DFT results

With r2SCAN, we obtain for Ga1 Pd1 Ru1 Zn1 (space group F-43m, No. 216) a formation energy of -0.42 eV/atom.

Calculations on Ag1 Au1 Pd3 Sn1 (space group P1, No. 1) with r2SCAN yield a formation energy of -0.29 eV/atom.

With r²SCAN+rVV10, we obtain for CsPbBr3 (space group R-3c) a formation energy of -1.66 eV/atom.

Calculations on C1 N1 Nb1 W1 (space group Pmma, No. 51) with AM05 (remark: doubtful: it includes the strain energy of another functional's geometry) yield a formation energy of -0.49 eV/atom.

With LDA, we obtain for Ag1 As1 Ga2 Te2 (space group I-4m2, No. 119) a formation energy of -0.22 eV/atom.

With HSE06, we obtain for ordered Sc0.5Ga0.5N (space group P4mm, No. 99) a formation energy of -1.04 eV/atom.

With PET-MAD-S 1.6 (machine-learned potential), we obtain for C1 In1 Zr2 (space group R3m, No. 160) a formation energy of -0.84 eV/atom.

With r²SCAN+D3(BJ), we obtain for Ba2GaNbO6 (space group Fm-3m) a formation energy of -2.99 eV/atom.

With HSE06, we obtain for caesium aluminium molybdate (space group P-3m1, No. 164) a formation energy of -2.30 eV/atom.

Calculations on GeSn3O4 (space group Amm2) with LDA (remark: doubtful: it includes the strain energy of another functional's geometry) yield a formation energy of -1.52 eV/atom.

Calculations on YSbV2O8 (space group P2) with LDA yield a formation energy of -2.59 eV/atom.

With PBEsol, we obtain for Al1 Ba3 O1 (space group Pm-3m, No. 221) a formation energy of -1.11 eV/atom.

Calculations on Cs2 Ge1 H6 O6 (space group R-3, No. 148) with optPBE-vdW yield a formation energy of -1.39 eV/atom.

With rVV10, we obtain for ordered In0.5Ga0.5S0.5Se0.5 (space group R3m, No. 160) a formation energy of -0.57 eV/atom.

With r2SCAN, we obtain for barium metaniobate (space group C2/m, No. 12) a formation energy of -3.14 eV/atom.

Calculations on Be1 Cd2 S1 Te2 (space group P6_3mc, No. 186) with r2SCAN yield a formation energy of -0.59 eV/atom.

Calculations on ordered KRbS0.5Se0.5 (space group P4mm, No. 99) with PBEsol yield a formation energy of -0.96 eV/atom.

Calculations on Al2 Co1 Cu1 (space group Fm-3m, No. 225) with PBEsol yield a formation energy of -0.38 eV/atom.

With optPBE-vdW, we obtain for lithium zinc phosphide (space group P6_3mc, No. 186) a formation energy of -0.55 eV/atom.

Calculations on Cd1 Se5 Sn4 (space group I4/m, No. 87) with PBEsol yield a formation energy of -0.44 eV/atom.

With MACE-MPA-0 (machine-learned potential), we obtain for Mg2 O1 S3 Zr1 (space group Cm, No. 8) a formation energy of -1.73 eV/atom.

With r²SCAN+D3(BJ), we obtain for C5 N1 Ti3 V3 (space group P4/mmm, No. 123) a formation energy of -0.94 eV/atom.

Calculations on ordered Ga0.8Al0.2As0.4P0.6 (space group Imm2, No. 44) with LDA yield a formation energy of -0.42 eV/atom.

With PBEsol+SOC, we obtain for InAuSb2 (space group Pmm2) (remark: doubtful: it includes the strain energy of another functional's geometry) a formation energy of 0.01 eV/atom.

Calculations on zirconium orthogermanate (space group C2/m, No. 12) with PBEsol yield a formation energy of -2.52 eV/atom.

With HSE06, we obtain for Mn1 Ta2 (space group I4/mcm, No. 140) a formation energy of 0.33 eV/atom.

Calculations on InGa4As2N2Sb (space group Cm) with r²SCAN+SOC (remark: doubtful: it includes the strain energy of another functional's geometry) yield a formation energy of -0.21 eV/atom.

Calculations on Mg1 O3 Zn2 (space group P31m, No. 157) with r2SCAN yield a formation energy of -2.05 eV/atom.

Calculations on K6 O1 Te2 (space group Fm-3m, No. 225) with HSE06 yield a formation energy of -1.08 eV/atom.

With HSE06, we obtain for Mg2Cd3ZnO6 (space group C2) a formation energy of -1.60 eV/atom.

With rev-vdW-DF2, we obtain for Ni1 Ru2 Sc3 (space group Cmmm, No. 65) (remark: doubtful: it includes the strain energy of another functional's geometry) a formation energy of -0.58 eV/atom.

When Mg2SiO4 (Imma) is measured, the formation enthalpy is -2142 kJ/mol (β, 298 K, assessed from calorimetry and phase equilibria). Calculations on wadsleyite (dimagnesium silicate) with r²SCAN+D3(BJ) yield a formation energy of -3.09 eV/atom.